Calculated properties

ScInBiO2 (space group I4mm) ((001)-plane biaxial strain: -2.4%) was studied in HSE06, where its calculated band-gap energy equals 0.00 eV.
BaSnTe2 (space group P4/mmm) was studied in M08-HX, where its calculated band-gap energy equals 3.52 eV.